DFT results

We ran r²SCAN on C₈H₉BrF₃NO (P1) and found that its Eg (r2SCAN, no SOC) is 4.35 eV.
We ran r²SCAN on Sc₂TeS₂ (Immm) and found that its Eg (r2SCAN, no SOC) is 1.05 eV.
We ran r²SCAN on NaLiGa2Si4O12 (C2) and found that its Eg (r2SCAN, no SOC) is 5.34 eV.
We ran r²SCAN on C₄H₅N₅O₂ (P2₁/c) and found that its Eg (r2SCAN, no SOC) is 4.14 eV.
We ran r²SCAN on C₆H₁₆Cl₂N₂O₃ (P2₁) and found that its Eg (r2SCAN, no SOC) is 5.18 eV.
We ran r²SCAN on K₂SeF₆ (P3̄m1) and found that its Eg (r2SCAN, no SOC) is 4.28 eV.
When SrBi₆V₄O₂₀ (P1̄) is calculated with r²SCAN, the Eg (r2SCAN, no SOC) is 3.16 eV.
When K2HfBr6 (P21/c) is calculated with r²SCAN, the Eg (r2SCAN, no SOC) is 3.76 eV.
We ran r²SCAN on Na₂Zn₃(SeO₃)₄ (C2/c) and found that its Eg (r2SCAN, no SOC) is 4.09 eV.
We ran r²SCAN on BaAlBrCl4 (C2/m) and found that its Eg (r2SCAN, no SOC) is 4.85 eV.
We ran r²SCAN on Rb5KBi2 (P-6m2) and found that its Eg (r2SCAN, no SOC) is 0.21 eV.
We ran r²SCAN on LaH₂I (P3̄m1) and found that its Eg (r2SCAN, no SOC) is 2.50 eV.
We ran r²SCAN on C₂₈H₂₀N₆ (P1̄) and found that its Eg (r2SCAN, no SOC) is 1.82 eV.